crystal & system & method & remark & result \\
\hline
amorphous InGaZnO$_{4}$ generated with a cooling rate of 270 K/ps & O atom (bonded to 2 Ga; 3.07 Å from the defect) at an O vacancy (charge 0; the missing O was bonded to 2 In and 1 Zn; nearest metals Zn at 1.7 Å, In at 1.8 Å, In at 2.3 Å, Ga at 3.2 Å and Ga at 3.2 Å) & r2SCAN meta-GGA & such values missed their lab check; a learned potential made the glass & quadrupole coupling C_Q of ¹⁷O 4.67 MHz; field-gradient asymmetry η 0.81 \\
amorphous oxide of In and Zn in the atomic ratio 1:5 & O atom (bonded to 4 Zn; 2.62 Å from the defect) at an O vacancy (charge +2; the missing O was bonded to 4 Zn; nearest metals Zn at 1.7 Å, Zn at 2.1 Å, Zn at 2.9 Å, Zn at 2.9 Å and Zn at 3.0 Å) & LAK on r²SCAN geometries & such values missed their lab check; a learned potential made the glass & quadrupole coupling C_Q of ¹⁷O -1.70 MHz \\
amorphous oxide of In and Zn in the atomic ratio 1:3 & O atom (bonded to 2 In and 2 Zn at 1.99 to 2.18 Å) (the lower in coupling of 2 such), quenched, defect-free, sample ID 3 & HSE06 on r²SCAN geometries & such values missed their lab check; a learned potential made the glass & quadrupole coupling C_Q of ¹⁷O -2.01 MHz \\
amorphous oxide of In and Ga in the atomic ratio 2:1 & O atom (bonded to 1 In and 2 Ga; 2.81 Å from the defect) at an O vacancy holding two H (charge +2; as one H on metal and a hydroxyl; the missing O was bonded to 3 In and 1 Ga; nearest metals In at 2.1 Å, Ga at 2.1 Å, In at 2.4 Å, In at 2.6 Å and In at 3.3 Å) & LAK on r²SCAN geometries & such values missed their lab check; a learned potential made the glass & quadrupole coupling C_Q of ¹⁷O 5.77 MHz \\
amorphous oxide of In and Ga in the atomic ratio 3:1 & O atom (bonded to 1 In and 2 Ga; 3.45 Å from the defect) at an O vacancy (charge 0; the missing O was bonded to 1 In and 2 Ga; nearest metals Ga at 1.6 Å, Ga at 1.9 Å, In at 2.0 Å, Ga at 3.2 Å and In at 3.2 Å) & r2SCAN meta-GGA & such values missed their lab check; a learned potential made the glass & quadrupole coupling C_Q of ¹⁷O 6.08 MHz; field-gradient asymmetry η 0.16 \\
amorphous 10:1:1 indium-gallium-zinc oxide & O atom (neighbours Ga at 1.93 Å (which has 5 O), In at 2.16 Å (4 O), In at 2.17 Å (3 O), In at 2.36 Å (6 O); 2.34 Å from the defect) at an O vacancy holding one H (charge -1; as H on metal; the missing O was bonded to 3 In; nearest metals In at 2.1 Å, In at 2.2 Å, In at 2.3 Å, In at 2.6 Å and In at 3.6 Å) & r2SCAN meta-GGA & such values missed their lab check; a learned potential made the glass; it may ionize in a larger cell; metals trap two of the electrons, and in HSE06 such forms are almost never as stable as charge +1 & quadrupole coupling C_Q of ¹⁷O -0.68 MHz; field-gradient asymmetry η 0.46 \\
amorphous oxide of Ga and Zn in the atomic ratio 5:1 & O atom (bonded to 3 Ga at 1.86 to 1.93 Å) (the 2nd highest in coupling of 3 such), quenched, defect-free, sample ID 1 & HSE06 on r²SCAN geometries & such values missed their lab check; a learned potential made the glass & quadrupole coupling C_Q of ¹⁷O 6.37 MHz \\
amorphous In-Ga-Zn oxide (In:Ga:Zn = 5:1:3) & O atom (bonded to 2 In and 2 Zn at 1.98 to 2.38 Å), defect-free, quenched sample 1 & LAK on r²SCAN geometries & such values missed their lab check; a learned potential made the glass & quadrupole coupling C_Q of ¹⁷O 5.08 MHz \\
amorphous 3:1:1 indium-gallium-zinc oxide & O atom (bonded to 4 In at 2.09 to 2.48 Å), quenched, defect-free, sample ID 4 & r²SCAN with semicore states & such values missed their lab check; a learned potential made the glass & quadrupole coupling C_Q of ¹⁷O -2.77 MHz \\
amorphous 1:3:2 indium-gallium-zinc oxide & O atom (bonded to 1 In, 1 Ga and 2 Zn; 3.53 Å from the defect) at interstitial H (charge +1; as a hydroxyl; nearest metals Ga at 2.4 Å, Zn at 2.5 Å, Zn at 2.8 Å, Zn at 2.9 Å and Zn at 2.9 Å) & r2SCAN meta-GGA & such values missed their lab check; a learned potential made the glass & quadrupole coupling C_Q of ¹⁷O 2.08 MHz; field-gradient asymmetry η 0.35 \\
amorphous 1:1:2 indium-gallium-zinc oxide & O atom (neighbours Ga at 1.87 Å (which has 4 O), Zn at 1.96 Å (4 O), Zn at 1.99 Å (4 O), Zn at 2.12 Å (4 O); 3.94 Å from the defect) at an O vacancy (charge +2; the missing O was bonded to 2 In and 2 Zn; nearest metals In at 2.0 Å, Zn at 2.4 Å, In at 2.5 Å, Zn at 3.2 Å and Zn at 3.3 Å) & HSE06 on r²SCAN geometries & such values missed their lab check; a learned potential made the glass; includes a lasting rearrangement of the glass & quadrupole coupling C_Q of ¹⁷O -2.90 MHz; field-gradient asymmetry η 0.62 \\
amorphous In-Ga-Zn oxide (In:Ga:Zn = 2:1:1) & O atom (bonded to 1 In, 1 Ga and 1 Zn at 1.82 to 2.04 Å), defect-free, quenched sample 7 & r2SCAN meta-GGA & such values missed their lab check; a learned potential made the glass & quadrupole coupling C_Q of ¹⁷O 4.63 MHz; field-gradient asymmetry η 0.09 \\
amorphous In-Ga-Zn oxide (In:Ga:Zn = 2:3:1) & O atom (bonded to 1 In, 1 Ga and 2 Zn at 1.90 to 2.22 Å), defect-free, quenched sample 2 & r²SCAN with semicore states & such values missed their lab check; a learned potential made the glass & quadrupole coupling C_Q of ¹⁷O 1.72 MHz \\
amorphous oxide of In and Ga in the atomic ratio 1:5 & O atom (bonded to 3 Ga; 2.62 Å from the defect) at an O vacancy (charge 0; the missing O was bonded to 4 Ga; nearest metals Ga at 1.3 Å, Ga at 1.6 Å, Ga at 2.3 Å, Ga at 2.3 Å and Ga at 3.4 Å) & LAK on r²SCAN geometries & such values missed their lab check; a learned potential made the glass & quadrupole coupling C_Q of ¹⁷O 5.31 MHz \\
amorphous form of Ga$_{2}$O$_{3}$ & O atom (bonded to 3 Ga; to 4 Ga without the defect; 3.00 Å from the defect) at an O vacancy (charge 0; the missing O was bonded to 3 Ga; nearest metals Ga at 1.6 Å, Ga at 1.6 Å, Ga at 3.0 Å, Ga at 3.1 Å and Ga at 3.8 Å) & LAK on r²SCAN geometries & such values missed their lab check; a learned potential made the glass & quadrupole coupling C_Q of ¹⁷O 4.96 MHz \\
amorphous oxide of Ga and Zn in the atomic ratio 2:1 & O atom (of a hydroxyl; neighbours Ga at 1.98 Å (which has 4 O), Zn at 2.04 Å (4 O), Zn at 2.05 Å (4 O); H at 0.974 Å; 0.97 Å from the defect) at an O vacancy holding two H (charge +2; as one H on metal and a hydroxyl; the missing O was bonded to 3 Ga; nearest metals Ga at 1.6 Å, Ga at 2.0 Å, Ga at 2.3 Å, Zn at 3.1 Å and Ga at 3.2 Å) & r2SCAN meta-GGA & such values missed their lab check; a learned potential made the glass & quadrupole coupling C_Q of ¹⁷O -5.91 MHz; field-gradient asymmetry η 0.69 \\